Simulation summary

Task: estimate the HSE06 hybrid DFT result for the (100) surface of Pd7InGe2 (space group I4/mmm) (8.0 Å film) (remark: doubtful).
Answer: N(E) within ~0.2 eV of E_F 0.211 states/eV per atom

Task: estimate the HSE06 hybrid DFT result for a (11-20) surface slab of ScMoC2 (approximately 8 Å thick, indexed in the ordered unit cell, with Y on the outermost Sc sites).
Answer: N(E) within ~0.2 eV of E_F 0.147 states/eV per atom, electron spin polarization in an energy window around E_F 86.41 % and largest local magnetic moment (spin contribution) 0.615 μ_B

Task: estimate the r2SCAN meta-GGA result for the (100) surface of Co2Pt5Ni3 (space group C2/m) (16.3 Å film).
Answer: N(E) within ~0.2 eV of E_F 0.839 states/eV per atom, electron spin polarization in an energy window around E_F -60.19 % and largest local magnetic moment (spin contribution) 2.269 μ_B

Q: What does r2SCAN meta-GGA give for SrGa2Si2 (space group P-3m1)?
A: The N(E) within ~0.2 eV of E_F is 0.146 states/eV per atom.

Q: What does HSE06 hybrid DFT give for a Heusler ZrNi2Ga(110) slab (space group Fm-3m) (t_film = 10.7 Å)?
A: The N(E) within ~0.2 eV of E_F is 0.420 states/eV per atom.

Task: estimate the GGA-PBEsol result for a Ti4CP2N(11-20) slab (space group P-3m1) (t_film = 7.8 Å).
Answer: N(E) within ~0.2 eV of E_F 0.456 states/eV per atom

Task: estimate the GGA-PBEsol result for Sc4RhAu2Ag (space group R-3m).
Answer: N(E) within ~0.2 eV of E_F 0.789 states/eV per atom, G_H 31.55 GPa, polycrystalline Young's modulus (Hill) 86.85 GPa, c11 170.5 GPa, c12 96.93 GPa and c13 83.97 GPa

Q: What does MS-PBEl give for a (11-20) surface slab of MgIr2Zn6 (approximately 7 Å in thickness, {10-10}-oriented in the parent hexagonal frame, indium in place of the outermost zinc)?
A: The N(E) within ~0.2 eV of E_F is 0.406 states/eV per atom.

Task: estimate the DFT-LDA result for an Y2Ni2Te(11-20) slab (space group P-6m2) (t_film = 4.0 Å).
Answer: N(E) within ~0.2 eV of E_F 0.728 states/eV per atom

Task: estimate the BEEF-vdW result for a (100) surface slab of SrAuBi2 (slab thickness of about 7 Å, surface indexed in the ordered cell) (remark: doubtful).
Answer: N(E) within ~0.2 eV of E_F 0.612 states/eV per atom

Q: What does r2SCAN+D3(BJ)+SOC give for the (001) surface of LaPdIn2 (space group Cmcm) (7.5 Å film)?
A: The N(E) within ~0.2 eV of E_F is 0.763 states/eV per atom.

Q: What does HSE06 hybrid DFT give for the (10-11) surface of Au7Ag6 (space group R-3m) (4.6 Å film) (remark: doubtful: the k-mesh, or the interpolation on it, may be too coarse)?
A: The N(E) within ~0.2 eV of E_F is 0.209 states/eV per atom.

Task: estimate the optB88-vdW result for Sc6PtSe2 (space group P-62m).
Answer: N(E) within ~0.2 eV of E_F 1.202 states/eV per atom

Q: What does BEEF-vdW give for a ScNi2Ga(110) slab (space group Fm-3m) (t_film = 4.2 Å)?
A: The N(E) within ~0.2 eV of E_F is 0.657 states/eV per atom.

Task: estimate the GGA-PBEsol result for an Au2Ga2Sb(0001) slab (space group P63/mmc) (t_film = 12.8 Å).
Answer: N(E) within ~0.2 eV of E_F 0.339 states/eV per atom

Q: What does r2SCAN+D3(BJ)+SOC give for a BaCaSb(100) slab (space group P4/nmm) (t_film = 7.4 Å)?
A: The N(E) within ~0.2 eV of E_F is 0.971 states/eV per atom.

Task: estimate the AM05 result for a CoNiTe4(010) slab (space group C2/m) (t_film = 5.7 Å).
Answer: N(E) within ~0.2 eV of E_F 0.860 states/eV per atom

Task: estimate the vdW-DF2 result for the (11-20) surface of Zr2TiVC4 (space group R3m) (7.9 Å film).
Answer: N(E) within ~0.2 eV of E_F 0.367 states/eV per atom

Q: What does GGA-PBEsol give for Ir2Ni (space group I4/mmm)?
A: The N(E) within ~0.2 eV of E_F is 1.276 states/eV per atom and the mean Fermi velocity ⟨v_F⟩ is 4.027 10⁵ m/s.

Task: estimate the HISS result for the (10-10) surface of YNb2B6 (space group P6/mmm) (14.1 Å film).
Answer: N(E) within ~0.2 eV of E_F 0.160 states/eV per atom

Q: What does GGA-PBEsol give for the (100) surface of Ti8In (space group I4/mmm) (17.7 Å film)?
A: The N(E) within ~0.2 eV of E_F is 1.479 states/eV per atom.

Task: estimate the WC result for a Ti4PtZn(110) slab (space group P4/mmm) (t_film = 8.8 Å).
Answer: N(E) within ~0.2 eV of E_F 1.226 states/eV per atom

Q: What does GGA-PBEsol give for a (110) film of Nb4W3Mo4 (about 9 Å thick (on the ordered crystal's own axes), with Cr for the outermost W)?
A: The N(E) within ~0.2 eV of E_F is 0.862 states/eV per atom.

Task: estimate the r2SCAN meta-GGA result for the (10-10) surface of Hf4CN3 (space group P-3m1) (5.5 Å film).
Answer: N(E) within ~0.2 eV of E_F 0.613 states/eV per atom